{"formula": "Ni3Ge", "sg": "I4/mmm", "case": "(213) surface, no spin", "xc": "r2SCAN meta-GGA", "surface energy σ [J m-2]": 1.93}
{"formula": "U2Ra2O7", "sg": "Imma", "case": "temperature: 600", "xc": "Boltzmann equation in r2SCAN+U", "remark": "without scattering by spins", "r2SCAN+U direction-averaged lattice thermal conductivity κL at 600 K [W/mK]": 1.17, "minimum over directions of the lattice thermal conductivity κl at 600 K from Boltzmann transport using r2SCAN with a Hubbard U correction [W/mK]": 1.12, "κL,max/κL,min at 600 K from the r²SCAN+U phonon BTE": 1.08}